DFT results

When cubic Al4NiY3 in Im-3m is calculated with DFT (LDA) (remark: doubtful: the cell and its end members may not have kept one structure), the energy of mixing from YAl and NiAl in the Pm-3m structure is 320.8 meV/atom.